Calculated properties

1. Ge2 Ni2 Sr1 [I4/mmm, tetragonal]: SG4 density of states within about 0.2 eV of the Fermi energy 0.643 states/eV per atom
2. Fe1 Rh2 Zr3 [P4/mmm, tetragonal]: LDA density of states within about 0.2 eV of the Fermi energy 0.918 states/eV per atom, spin polarization near the Fermi level 11.99 %, maximum local spin moment 1.004 μB
3. Mo3 Nb2 Ta4 [P-3m1, trigonal]: r2SCAN+SOC density of states within about 0.2 eV of the Fermi energy 0.899 states/eV per atom
4. Mo1 S3 Ta1 Te1 [P3m1, trigonal]: OFR2 density of states within about 0.2 eV of the Fermi energy 0.359 states/eV per atom, spin polarization near the Fermi level -25.14 %, maximum local spin moment 0.388 μB